First-principles data

PET-OMat-S (machine-learned potential) run on Mn9SiGe2 [P-3m1] finished: ΔEf = -0.19 eV/atom
r²SCAN run on Ca4Pd2CuAgP4 [Imm2] finished: ΔEf = -1.02 eV/atom
r²SCAN run on Ge3C5 [Cm] finished: ΔEf = 0.69 eV/atom
PBEsol run on KNaCdSnS4 [I-4] finished: ΔEf = -0.84 eV/atom
r2SCAN+D3(BJ)-ATM+SOC run on HfZr3Ti4N8 [R3m] (remark: doubtful: it includes the strain energy of another functional's geometry) finished: ΔEf = -1.95 eV/atom
PBEsol+D3(BJ) run on Ba3STeSe [P2/m] finished: ΔEf = -2.15 eV/atom
PBEsol run on Ba2LaRuS2O4 [I4/mmm] (remark: not the ground state) finished: ΔEf = -1.97 eV/atom
MACE-MPA-0 (machine-learned potential) run on La8As5P [I-4] finished: ΔEf = -1.35 eV/atom
PET-MAD-S 1.6 (machine-learned potential) run on Ca2MgWN4 [Pmn21] finished: ΔEf = -1.20 eV/atom
r²SCAN run on Ti5IrGa2 [I4/mmm] finished: ΔEf = -0.55 eV/atom
PBEsol run on Sn2PbMg2Se2Te3 [Immm] finished: ΔEf = -0.59 eV/atom
vdW-DF-C09 run on CaZr4Zn5 [P4/mmm] finished: ΔEf = -0.23 eV/atom